According to GGA-PBEsol, FePSe in Pmn2_1 has a ΔEf of -0.5 eV per atom.

At the HSE level, Sn7Ge3Si2 in P3m1 shows a ΔEf of 0.1 eV per atom.

According to r²SCAN, BaAs2InS4 in I222 has a ΔEf of -0.8 eV per atom.

According to r²SCAN, AgCaCoH6 in F-43m has a ΔEf of -0.3 eV per atom.

According to GGA-PBEsol, Rb3KBr4F4 in Amm2 has a ΔEf of -1.9 eV per atom.

At the HSE level, MgLa2Y in P4mm (remark: doubtful: it includes the strain energy of another functional's geometry) shows a ΔEf of -0.1 eV per atom.

According to r²SCAN, Nb2Pd2LiAg in Amm2 has a ΔEf of 0.0 eV per atom.

At the r²SCAN level, Ge2S3Se in P-3m1 (remark: doubtful: it includes the strain energy of another functional's geometry) shows a ΔEf of -0.2 eV per atom.

According to DFT-LDA, V6Ga2C in Immm (remark: doubtful: it includes the strain energy of another functional's geometry) has a ΔEf of -0.3 eV per atom.

According to GGA-PBEsol, PbGe3Si8 in P3m1 has a ΔEf of 0.1 eV per atom.

According to TM, TiZr2Al in I4/mmm has a ΔEf of -0.2 eV per atom.

According to GGA-PBEsol, CaGa2SiPN3 in Cm has a ΔEf of -0.7 eV per atom.

According to GGA-PBEsol, V2MoIr in P4/mmm has a ΔEf of -0.3 eV per atom.

According to DFT-LDA, BaSrZn2SiSn in P3m1 has a ΔEf of -0.5 eV per atom.

At the GGA-PBEsol level, CdGaAsS in R3m shows a ΔEf of -0.5 eV per atom.

According to r2SCAN+D3(BJ), GaSbSe4 in P-42c has a ΔEf of -0.3 eV per atom.